Computed values

NbTiSi4 in #22, -0.75% uniaxial strain parallel to [001] by PBEsol -> D(E) averaged from about 0.2 eV below to about 0.2 eV above EF 0.249 states/eV per atom, uniaxial stress σ (positive in tension) -3.278 GPa
FeCo2S4 in Fd-3m by PBEsol -> cell volume per atom 13.7 Å³ per atom